{"formula": "orthorhombic MnFePtNi", "sg": "No. 47", "xc": "revPBE", "remark": "not the ground state", "electronic DOS in a window of about ±0.2 eV centered on the Fermi energy [states/eV per atom]": 1.155, "spin polarisation in the vicinity of the Fermi level [%]": 7.34, "largest on-site spin moment [Bohr magnetons]": 2.966}
{"formula": "hexagonal MoNbSe4", "sg": "No. 187", "case": "(0001) biaxial strain, ε = -0.8%", "xc": "DFT-LDA", "electronic DOS in a window of about ±0.2 eV centered on the Fermi energy [states/eV per atom]": 0.470}
{"formula": "monoclinic metallic silver", "sg": "No. 12", "case": "(001) biaxial strain, ε = -1.2%", "xc": "WC", "electronic DOS in a window of about ±0.2 eV centered on the Fermi energy [states/eV per atom]": 0.273, "⟨vF⟩ [10⁵ m/s]": 13.91}
{"formula": "CrB-type vanadium monoboride", "xc": "SCAN", "electronic DOS in a window of about ±0.2 eV centered on the Fermi energy [states/eV per atom]": 0.284, "⟨vF⟩ [10⁵ m/s]": 4.044}